DFT results

formula	symmetry	case	theory	theoretical band gap [eV]
Ti5V3C2N2	Cm	(010) surface, 10.2 Å film	PBEsol+DMFT	0.00
(100)-oriented La4Sn2O surface	No. 139	4.8 Å slab	GGA-PBEsol	0.00
(11-20)-oriented Pt2PdNi4 surface	No. 160	6.6 Å slab	r²SCAN+rVV10	0.00
(010)-oriented BaCa3Ge2 surface	No. 26	9.0 Å slab	GGA-PBEsol	0.16
MoPtPd	Imm2	-	HSE	0.00
LaLuTa2N4O2	Fmm2	-	BLYP	1.05
TaIr2	-	slab model of the (010) surface, ~12 Å thick, outermost Ir replaced by Au	HSE	0.00
orthorhombic CsO4I	Pnma	(001) surface, 7.2 Å film	HSE03+SOC	4.70
(010)-oriented CrIr5 surface	No. 65	22.7 Å slab	HSE	0.00
(110)-oriented DyAu2In surface	No. 225	4.9 Å slab	HSE	0.00
TiSiO4	-	slab model of the (010) surface, around 9 Å in thickness, indices relative to the ordered structure's axes	r²SCAN	2.63
(0001)-oriented VRh3 surface	No. 194	8.5 Å slab	GGA-PBEsol	0.00